Computed values

Q: What does DFT (PBEsol) give for the Ca₃Ti₂O₇ member of the Ruddlesden-Popper homologous series ((001) film at -2% biaxial strain, space group Cmc21, the ideal Ruddlesden-Popper cell's axes a ≤ b) (remark: not checked against measurements; the cell is polar, so this may be a frozen ferroelectric's response)?
A: The ionic polarization from formal charges is 7.3 μC/cm².

Task: estimate the DD-PBE0 result for interstitial As at the Σ5 (310)[001] symmetric tilt grain boundary in diamond-cubic Si (charge state 0, single solute atom in a 0.94 nm² boundary cell) (remark: not checked against measurements).
Answer: segregation energy from an interstitial site in bulk Si (negative if bound) (most stable site) -1.42 eV

Task: estimate the HISS result for interstitial O near the interface of amorphous Al2O3 on amorphous InGa3Zn2O8 (2.9 Å into the amorphous Al2O3 from interface 2, bonded to 4 Al at charge +2, bonded to 3 Al at charge -2) (remark: one site in one model; the defect moves or rebonds away from this site; the same calculation in HSE06 missed its lab check).
Answer: transition level above valence band of amorphous InGa3Zn2O8 (+2/0) 1.32 eV

Task: estimate the DFT (r2SCAN) result for hydrogen interstitial defect in amorphous In-Ga-Zn oxide of metal composition In:Ga:Zn = 4:2:3 (168-atom supercell, sample 5, E_F at the CBM, referenced to ½H₂) (remark: a learned potential made the glass; not checked against measurements; the trap may ionise in a larger cell; includes a lasting rearrangement of the glass).
Answer: formation energy at the most stable site (charge -1, as a hydroxyl beside two trapped electrons) 0.57 eV